Calculated properties

1. InB3N4 [Amm2]: rVV10 density 3.589 g/cm³, mean distance to the nearest neighbour 1.547 Å, lattice constant a 2.689 Å, lattice constant b 13.43 Å, lattice constant c 10.41 Å, mean distance from the In site to its 3 nearest neighbours 1.903 Å
2. Al2S2Se [No. 164]: PBE+D3(BJ) electron effective mass 0.24 m_e
3. LaYO3 [No. 156], under biaxial strain of -1.5% in the (10-10) plane, other dimensions fixed: SevenNet-l3i5+D3(BJ) (machine-learned potential) (remark: without LO-TO splitting) highest zone-center phonon 495 cm-1
4. BaTi2SnS6 [P4/mmm]: PET-OMAD-S (machine-learned potential) (remark: without LO-TO splitting) highest zone-center phonon 404 cm-1